compound	space group	case	functional	result
Zr₆C₂O	Pnnm, No. 58	(010) face, 8.5 Å film	HSE06 hybrid DFT	WF 2.83 eV
Hf3Zn2In	P4/mmm	(110) surface, 8.5 Å film	DFT (PBEsol)	specific surface energy 1.70 J/m²
3R-calcium digermanide	-	-	r2SCAN+rVV10	density of states N(E) averaged over approximately E_F ± 0.2 eV 0.160 states/eV per atom; mean Fermi velocity ⟨v_F⟩ 4.432 10⁵ m/s
chalcopyrite zinc tin nitride	-	(110) face, 8.4 Å film	AM05	theoretical E_gap 0.58 eV
Rb5Co2O4	P-1	-	r2SCAN meta-GGA	largest single-site spin moment (m_max) 2.345 μB
WMo3CrC5	Amm2	Co substituting for Cr, 1 in 5	r2SCAN meta-GGA	cell parameter a 2.790 Å; lattice parameter b 2.880 Å; unit-cell parameter c 24.79 Å; average nearest-neighbor distance at the 6-coordinate dopant site 2.149 Å; lattice volume change on a per-atom basis -0.039 %
La3RhPt2Sn3	P-62m	(10-10) surface, 19.7 Å film	DFT (PBEsol)	WF 2.83 eV
AuAl₈	I4/mmm, No. 139	(110) face, 12.0 Å film	WC	WF 4.49 eV